DFT (r2SCAN) gives Ag2Cu3 in P4/nmm a shear modulus μ of 31 GPa and a modulus of elasticity of 86 GPa.
DFT (r2SCAN) gives In7Sc8AgF48 in R-3 a shear modulus μ of 23 GPa and a modulus of elasticity of 45 GPa.
DFT (PBEsol) gives Au5Sn in R32 a shear modulus μ of 23 GPa and a modulus of elasticity of 66 GPa. In experiments on it, the Young's modulus is 62 GPa (resonance).
DFT (PBEsol) gives CuNb2 in Fmmm a shear modulus μ of 58 GPa and a modulus of elasticity of 157 GPa.